Calculated properties

In$_{4}$Ga$_{2}$P$_{3}$Sb$_{2}$As (Cm, monoclinic) by PBEsol => E$_{mix}$ (ref. In$_{4}$Ga$_{2}$P$_{3}$Sb$_{3}$ and In$_{4}$Ga$_{2}$P$_{3}$As$_{3}$, both Cm) 8.668 meV per atom